DFT results

Task: estimate the MACE-MPA-0 (machine-learned potential) result for L12 GeNi3 (space group No. 221) (+0.8% uniaxial strain along [111]).
Answer: energy difference ΔE with respect to the unstrained lattice 0.600 meV/atom and uniaxial stress (tension positive) 2.095 GPa

Q: What does SevenNet-0 (machine-learned potential) give for ordered Sc0.5In0.5N (space group No. 129)?
A: The volume per atom is 12.2 Å³/atom.